Computed values

r²SCAN on HSE06 geometries gives a B<sub>C</sub>-Al<sub>C</sub> pair in cubic diamond (carbon) (charge -1, spin 1/2, about C3v symmetry, nucleus: C with 1 B at 1.54 Å and 3 C at 1.54 Å, 1.54 Å from the atom with the most spin, mean of 3 alike) (remark: in a test radical the isotropic part was over 25% off the all-electron value) an isotropic ¹³C hyperfine coupling constant of -9.62 MHz and an anisotropic ¹³C HFC A<sub>aniso</sub> (A∥ = A<sub>iso</sub> + 2A_aniso) of 2.81 MHz.
PBEsol on HSE06 geometries predicts that B on C's site next to P on Si's site in 3C-SiC in F-43m (3C polytype, charge +1, spin 1/2, about Cs symmetry, nucleus: C with 4 Si at 1.89 Å, 6.16 Å from the atom with the most spin, mean of 2 alike) (remark: probably depends on the cell's size) has an isotropic ¹³C hyperfine coupling constant of 2.26 MHz, an anisotropic ¹³C HFC A<sub>aniso</sub> (A∥ = A<sub>iso</sub> + 2A_aniso) of 2.37 MHz and a N↑ − N↓ in the atom's Voronoi cell of 0.021 electrons.